DFT results

polar o-phase of HfO2 (Pca2₁), monodomain (111) film at a biaxial strain of +2%, Voigt axes set with 1 on the long axis and 3 on the polarization vector counted from the fluorite structure / r2SCAN meta-GGA (remark: not checked against measurements) / piezoelectric constant d33,f of a clamped film (along its normal) -1.33 pm/V
AlHMe2 adsorbed on Ir(111), with a quarter layer of O in fcc hollows (2×2), coverage 0.98 per nm², reacted: split into AlCH3 (on Ir and O), H (on Ir) and CH3 (on O), 1 Al-H and 1 Al-C bonds opened / r²SCAN+rVV10 (remark: not checked against measurements; counts from the monomer, though the vapour can be largely dimers) / reactive adsorption energy from the gas (negative if exothermic) -4.54 eV
gas-phase reaction As(SiH3)Cl2 → AsCl2 + SiH3 / PBE0-D3(BJ) / As-Si distance to the leaving ligand in the reactant 2.395 Å / total Wiberg-Mayer bond order to the leaving ligand 0.95 / relaxed force constant of the bond that breaks 153 N/m / Bader charge on the leaving ligand in the reactant 0.48 e / electronic dissociation energy to unrelaxed fragments 241 kJ/mol
gas-phase dissociation IrCp(C2Me2)(CO)⁺ → IrCp(CO) + MeC≡CMe⁺, C2Me2: 2-butyne / ωB97M-V//ωB97X-D3(BJ) (remark: not checked against measurements; a ground state's spin is unsure) / dissociation energy at 0 K 4.91 eV
gas-phase ligand exchange between SiCl4 and Si2H6 to form SiHCl3 and SiH3SiH2Cl / ωB97M-V//ωB97X-D3(BJ) (remark: not checked against measurements) / reaction enthalpy at 298 K 2.3 kJ/mol / Gibbs energy of reaction at 100 °C and 1 bar -8.9 kJ/mol / Gibbs energy of reaction at 200 °C and 1 bar -11.7 kJ/mol / Gibbs energy of reaction at 300 °C and 1 bar -14.4 kJ/mol / Gibbs energy of reaction at 400 °C and 1 bar -17.0 kJ/mol
clean (11-20) surface of GaN, reaction AlCl3(g) → AlCl2* + Cl* (dissociative adsorption; AlCl2 goes to the N atom and Cl to the Ga atom) at two bonded surface atoms (bare Ga and bare N), 1.14 nm² supercell / r²SCAN+rVV10 / Al-N distance at the transition state (a bond that the reaction forms) 1.85 Å / Cl-Ga distance at the transition state (a bond that the reaction forms) 2.17 Å / Al-Cl distance at the transition state (a bond that the reaction breaks) 4.19 Å
single Co atom on unsupported 1H-phase WS2 monolayer with one W atom removed / rev-vdW-DF2 on r²SCAN+rVV10 geometries (remark: the same calculation in r2SCAN+rVV10 missed its lab check) / binding energy (at its deepest site, against the free atom, positive if bound) 7.79 eV / energy relative to an adatom on the pristine sheet (at its deepest site) -5.28 eV
β-silicon nitride, substitutional Ge on the Si site, Ge shifted off its lattice site (interstitial-like, adjacent vacancy), net defect charge -2, no phonon scattering by carriers, direction-averaged / HSE06 (partly with r²SCAN force constants) + T-matrix and Boltzmann transport (remark: the same calculation in r2SCAN missed its lab check on dopants that give free carriers; the defect's scattering is probably a little low; may not be converged in the phonon mesh; this method makes the pure crystal's conductivity far too high; a defect's relative effect may be much too large) / threshold defect concentration (lowering the lattice thermal conductivity at 300 K by 10%) 3.2e+18 cm⁻³ / threshold defect concentration (lowering the lattice thermal conductivity at 300 K by 50%) 5e+19 cm⁻³
Si-terminated (111) surface of fluorite NiSi2 after random deposition of 8.0 C atoms/nm² and annealing, sample mean, N = 2, first interlayer spacing as cut 0.78 Å to the next (Ni) layer, 151 Å² per surface cell / r²SCAN + Boltzmann transport (remark: this method missed its lab check on pure metals) / diffuseness 1 - p of electron scattering (share of drift momentum lost, 0 if specular) 0.744 / added resistivity times thickness per surface of a thick film 22.56 μΩ cm nm
reactant complex of the gas-phase reaction HN(CH3)2 + SiCl(OSiH3)3 → HCl + Si(OSiH3)3(N(CH3)2), singlet; second reactant: a molecular model of a chloride; surface modeled: silica / r²SCAN-D4//ωB97X-D3(BJ) (remark: not checked against measurements) / enthalpy at 298 K relative to the separated reactants -26.4 kJ/mol
product complex of the gas-phase reaction RuCp2 + SiH(NH2)3 → RuHCp + Si(NH2)3(cyclo[CHCHCHCHCH]), singlet; second reactant: a molecular model of a hydride on nitride; surface modeled: silicon nitride / ωB97X-D3(BJ) / entropy at 298 K and 1 bar relative to the separated reactants -176.2 J/(mol K) / total Hirshfeld charge on the first reactant's atoms 0.01 e
the aqueous cleavage of the Si-O bond of SiH-O at a corner of the cage Si4O6, whose other corners bear H (a cluster model of hydrogen silsesquioxane) by water (helped by H3PO4), 3 further explicit waters, etchant at 1 mol/L, associative path / r²SCAN-D4/SMD//B3LYP-D4 (remark: this method missed its lab check) / Gibbs energy of the third intermediate relative to the separated reactants (adduct, 25 °C) 35.1 kJ/mol / Gibbs energy of the fourth transition state relative to the separated reactants (Si-O breaks and 3 H transfers, 25 °C) 42.1 kJ/mol / Gibbs energy of the product complex relative to the separated reactants (25 °C) -66.5 kJ/mol
otherwise Cl-passivated Si(001)-2×1 surface, reaction SiCl2(g) → SiCl2* (addition to dangling bonds; the Si atom bridges the two sites) at the two atoms of one dimer (bare Si and bare Si), 2.36 nm² surface cell / RPBE//r²SCAN+rVV10 (remark: not checked against measurements; one of the step's bonds has already formed) / adsorption energy before reaction (negative if bound) -0.69 eV
low-density amorphous structure of InGaZnO4 at 5.24 grams per cubic centimetre, In atom (bonded to 6 O; 3.89 Å from the defect) at interstitial H (charge +1; as a hydroxyl; nearest metals Zn at 2.5 Å, Zn at 2.5 Å, In at 2.8 Å, In at 2.8 Å and Ga at 2.9 Å) / HSE06 on r²SCAN geometries (remark: such values missed their lab check, which had only other elements; a learned potential made the glass; includes a lasting rearrangement of the glass) / quadrupole coupling C_Q of ¹¹⁵In -227 MHz
gas-phase reaction MoOBr3 → MoBr3 + O / PBE0-D3(BJ) (remark: not checked against measurements) / reaction enthalpy at 298 K 571.7 kJ/mol / reaction entropy at 298 K and 1 bar 131 J/(mol K)
SiH2N(CH3)2 adsorbed on Si-terminated MnP-type RhSi(011) (axes b < a < c) / RPBE//rev-vdW-DF2 (remark: the same calculation in rev-vdW-DF2 missed its lab check) / formation energy (against CH4(g), NH3(g), SiH4(g) and H2(g)) 0.90 eV